First-principles data

formula, symmetry, system, method, result
GePd2, P63/mmc, -, DFT-LDA, calculated energy gap 0.00 eV
C2CuN2Se2, C2/m, -, r2SCAN+D3(BJ), density of states within about 0.4 eV of the Fermi energy 0.212 states/eV per atom; spin polarization ratio near the Fermi energy -10.75 %; highest spin moment of any atom 0.266 μB
KMg4PAs2, P4/mmm, at 4 GPa, GGA-PBEsol, calculated energy gap 0.67 eV
AgInSe4Si, I-4, -, r2SCAN meta-GGA, electron effective mass m* 0.20 m_e